{"formula": "WTiN₂", "sg": "R3̄m", "case": "P = 8 GPa", "xc": "PBEsol", "lattice parameter a [Å]": 2.958, "c-axis lattice parameter [Å]": 14.92, "crystallographic density Dx [g/cc]": 11.45, "average nearest-neighbor distance [Å]": 2.095, "shortest Ti–X distance (X in the first shell) [Å]": 2.078, "longest Ti–neighbour distance in the first coordination sphere [Å]": 2.078}
{"formula": "cubic BaTiO3", "sg": "Pm-3m", "xc": "HSE06", "calculated band gap Eg [eV]": 3.1, "measured": "band gap 3.41 eV (thermal gap from high-temperature equilibrium conductivity (above 600 C), conductivity minimum vs PO2)"}